DFT results

* CaZnTeO₅ in C2/c, point defect Zn_{Te}⁰, 32-atom cell: r2SCAN+D3(BJ) (remark: doubtful: the cell isn't fully relaxed) net spin magnetic moment per cell 4 μ_B, largest local magnetic moment (spin contribution) 0.807 μ_B
* M'-GdTaO₄, point defect C_{O} (3-fold site), 12.5% C: PBE0-1/3 theoretical energy gap between occupied and unoccupied states 3.659 eV, net spin magnetic moment per cell 16 μ_B, largest local magnetic moment (spin contribution) 6.976 μ_B